Simulation summary

According to hybrid DFT (HSE06), monoclinic La2FeMoCu2Al10 in C2 (remark: doubtful: it includes the strain energy of another functional's geometry) has a formation energy of -0.29 eV per atom.
According to DFT-PBEsol, cubic MgScPtAu in F-43m has a formation energy of -0.89 eV per atom.
According to HSE06+D3(BJ), a two-dimensional (2D) nanosheet of monoclinic Hf2ZrTaS8 in C2/m (1L nanosheet) (remark: doubtful: it includes the strain energy of another functional's geometry) has a formation energy of -1.53 eV per atom.
According to hybrid DFT (HSE06), orthorhombic YAlGeO5 in Pbam (remark: doubtful: it includes the strain energy of another functional's geometry) has a formation energy of -2.93 eV per atom.